r2SCAN meta-GGA predicts that Au substituting for Ag in AgAs2 [P21/c] (1 in 8) has a cell length a of 6.402 Å, a cell length b of 5.490 Å, a unit-cell edge length c of 8.438 Å, an average distance from the impurity site to the 5 nearest atoms of 2.696 Å and a relative variation of the volume per atom of -0.180 %.
r2SCAN meta-GGA predicts that a Hf atom occupying a Ba lattice site (20-fold site) in BaPt$_{3}$ [C2/m] (1 in 9) has a cell length a of 9.567 Å, a cell length b of 5.518 Å, a unit-cell edge length c of 9.677 Å, an average distance from the impurity site to the 20 nearest atoms of 3.376 Å and a relative variation of the volume per atom of -1.246 %.
r2SCAN meta-GGA gives a Cd atom occupying a Na lattice site in Rb$_{2}$NaAsF$_{6}$ [Fm$\bar{3}$m] (1 in 4) a cell length a of 8.729 Å, an average distance from the impurity site to the 6 nearest atoms of 2.301 Å and a relative variation of the volume per atom of 3.551 %.
r2SCAN meta-GGA gives a Ta atom occupying a W lattice site in D019 WIr$_{3}$ (16.7% Ta) a cell length a of 5.525 Å, a unit-cell edge length c of 4.413 Å, an average distance from the impurity site to the 12 nearest atoms of 2.758 Å and a relative variation of the volume per atom of 0.383 %.
r2SCAN meta-GGA gives a Hf atom occupying a Cu lattice site in stannite-type Cu$_{2}$ZnSiTe$_{4}$ (1 in 10) a cell length a of 6.011 Å, a unit-cell edge length c of 12.12 Å, an average distance from the impurity site to the 4 nearest atoms of 2.726 Å and a relative variation of the volume per atom of 2.970 %.
GGA-PBEsol gives TaNiAgAl [F-43m] a cell length a of 6.186 Å.
Experimentally, CoSn2 (I4/mcm) has a = 6.35, c = 5.44 Å (C16). r2SCAN meta-GGA gives CoSn$_{2}$ [I4/mcm] a cell length a of 6.309 Å, a unit-cell edge length c of 5.440 Å, a theoretical density of 9.089 g/cm³, a mean distance to the closest neighbouring atom of 2.716 Å and a mean interatomic distance between tin and its 15 nearest neighbouring atoms of 3.140 Å.
r2SCAN meta-GGA gives LaYRh$_{2}$Ge$_{4}$ [C2/m] a cell length a of 16.67 Å, a cell length b of 8.922 Å and a unit-cell edge length c of 4.361 Å.
HSE06 hybrid DFT gives a F atom occupying an O lattice site (5-fold site) in Rb$_{2}$Sb$_{2}$Al$_{2}$O$_{7}$ [P$\bar{3}$m1] (1 in 14) a cell length a of 5.724 Å, a unit-cell edge length c of 8.391 Å, an average distance from the impurity site to the 2 nearest atoms of 2.236 Å and a relative variation of the volume per atom of -0.515 %.
r2SCAN meta-GGA predicts that a Zn atom occupying an In lattice site in Sc$_{3}$AuIn$_{2}$ [P4/mmm] (1 in 8) has a cell length a of 3.405 Å, a unit-cell edge length c of 10.91 Å, an average distance from the impurity site to the 14 nearest atoms of 3.213 Å and a relative variation of the volume per atom of -1.453 %.
r2SCAN meta-GGA predicts that a Sb atom occupying a P lattice site in Ga$_{3}$AlPAs$_{3}$ [P3m1] (1 in 4) has a cell length a of 3.991 Å, a unit-cell edge length c of 13.14 Å, an average distance from the impurity site to the 4 nearest atoms of 2.577 Å and a relative variation of the volume per atom of 2.269 %.
r2SCAN+D3(BJ) gives As substituting for Te (site 2 of 2) in Pt5Se6Te4 [P-3m1] (1 in 12) a cell length a of 3.850 Å, a unit-cell edge length c of 26.02 Å, an average distance from the impurity site to the 3 nearest atoms of 2.509 Å and a relative variation of the volume per atom of -0.411 %.